Calculated properties

According to r2SCAN meta-GGA, Ba₂PbThO₆ (P2₁/c, #14) has a calculated direct band gap with SOC of 3.22 eV.

At the r2SCAN+rVV10 level, C₈H₇IO (Cc, #9) shows a calculated direct band gap with SOC of 2.91 eV.

At the r2SCAN+rVV10 level, (H3O)2SnCl6·8H2O (P21/c) shows a calculated direct band gap with SOC of 3.80 eV.

At the r2SCAN+rVV10 level, Tl₂Sc₂SnSe₆ (C2/m, #12) shows a calculated direct band gap with SOC of 0.60 eV.

According to r2SCAN+rVV10, Rb₂Re₃Se₆ (C2/c, #15) has a calculated direct band gap with SOC of 1.26 eV.

According to r2SCAN meta-GGA, K2CaHgF6 (P21/c) has a calculated direct band gap with SOC of 4.05 eV.

According to r2SCAN meta-GGA, KSbF6 (P42/mcm) has a calculated direct band gap with SOC of 6.25 eV.

According to r2SCAN+rVV10, ThI₂Br₂ (C2/m, #12) has a calculated direct band gap with SOC of 2.98 eV.

According to r2SCAN+rVV10, TlHg₃Sb₂Br₃ (Pbcm, #57) has a calculated direct band gap with SOC of 1.32 eV.

At the r2SCAN+rVV10 level, Cs8I3Br5 (R-3m) shows a calculated direct band gap with SOC of 4.20 eV.

At the r2SCAN meta-GGA level, BaIr₄In₂Ge₄ (I4̄2m, #121) shows a calculated direct band gap with SOC of 0.61 eV.

According to r2SCAN+rVV10, Cs2RbTlBr6 (P21/c) has a calculated direct band gap with SOC of 2.17 eV.

At the r2SCAN meta-GGA level, Ac2CuP2O (C2/m) shows a calculated direct band gap with SOC of 0.28 eV.

According to r2SCAN+rVV10, CsK2TlI4 (P2/m) has a calculated direct band gap with SOC of 3.45 eV.

According to r2SCAN meta-GGA, RbAg₂Pb₂F₇ (Immm, #71) has a calculated direct band gap with SOC of 2.87 eV.

At the r2SCAN meta-GGA level, ThVO₄F (C2/m, #12) shows a calculated direct band gap with SOC of 3.67 eV.

According to r2SCAN+rVV10, Cs₂Cd₂Po₂S (C2/m, #12) has a calculated direct band gap with SOC of 0.97 eV.

According to r2SCAN meta-GGA, KTl2CeOF5 (I4mm) has a calculated direct band gap with SOC of 2.54 eV.

According to r2SCAN meta-GGA, Bi₂CdPtO₆ (R3, #146) has a calculated direct band gap with SOC of 1.20 eV.

According to r2SCAN meta-GGA, Pb5As3O9Cl (P63/m) has a calculated direct band gap with SOC of 2.92 eV.

At the r2SCAN+rVV10 level, KLi₂AcBi₂ (P3̄m1, #164) shows a calculated direct band gap with SOC of 0.79 eV.

According to r2SCAN meta-GGA, BaSn(OH)6 (P21/c) has a calculated direct band gap with SOC of 4.51 eV.

According to r2SCAN+rVV10, Cs₂OsO₂Br₄ (I4/mmm, #139) has a calculated direct band gap with SOC of 1.81 eV.

According to r2SCAN meta-GGA, K2MgPt2O6 (C2/m) has a calculated direct band gap with SOC of 2.49 eV.